At the harmonic transition-state theory on rev-vdW-DF2 level, cyclo[C(CHCH)CHCHCHCHCH]_ads → cyclo[C(CHC)CHCHCHCHCH]_ads + H_ads at the ruthenium (10-11) surface (remark: this method missed its lab check on barriers) shows a log10 k_fwd (s⁻¹) at 200 °C of 10.2, a log10 k_fwd (s⁻¹) at 300 °C of 10.7, a log10 k_fwd (s⁻¹) at 400 °C of 11.1 and a lg(k_rev/s⁻¹) at 300 °C, site-normalised, unit coverages of 6.3.
At the harmonic transition-state theory on optB88-vdW//rev-vdW-DF2 level, Si(CH3)3* dissociation into Si(CH3)2* and CH3* on Mo(110) (remark: the same calculation in rev-vdW-DF2 missed its lab check on barriers) shows a log10 k_fwd (s⁻¹) at 200 °C of 7.3, a log10 k_fwd (s⁻¹) at 300 °C of 8.3, a log10 k_fwd (s⁻¹) at 400 °C of 8.9 and a lg(k_rev/s⁻¹) at 300 °C, site-normalised, unit coverages of 4.7.
At the harmonic transition-state theory on optB88-vdW//rev-vdW-DF2 level, the reaction cyclo[CH(O)CHCHCHCH]* → CHCHCHCHCHO* on Rh(111) (remark: the same calculation in rev-vdW-DF2 missed its lab check on barriers) shows a log10 k_fwd (s⁻¹) at 200 °C of 6.5, a log10 k_fwd (s⁻¹) at 300 °C of 7.7, a log10 k_fwd (s⁻¹) at 400 °C of 8.6 and a log10(k_rev/s⁻¹) at 300 °C of 4.0.